DFT results

| formula | space group | functional | formation energy [eV atom⁻¹] |
|---|---|---|---|
| tetragonal CuAgIn$_4$ | I4/mcm, #140 | r2SCAN | 0.0 |
| orthorhombic Cs$_3$Sr$_2$Br$_4$Cl$_3$ | Imm2, #44 | r²SCAN+rVV10 | -2.4 |
| monoclinic Na$_5$AgSi$_2$S$_7$ | C2/c, #15 | r2SCAN | -1.1 |
| hexagonal Sr$_2$PtGa$_3$ | P6$_3$/mmc, #194 | r2SCAN | -0.7 |
| tetragonal Ba$_3$Sr$_{12}$In | P4/mmm, #123 | r2SCAN | -0.1 |
| monoclinic Sr$_2$Ti$_6$O$_{11}$N$_2$ | Cm, #8 | r2SCAN | -3.1 |
| V3Zn2 | I4/mmm | r2SCAN | -0.1 |
| monoclinic Tl$_3$Mn$_2$VTe$_6$ | C2/m, #12 | r²SCAN+rVV10 | -0.5 |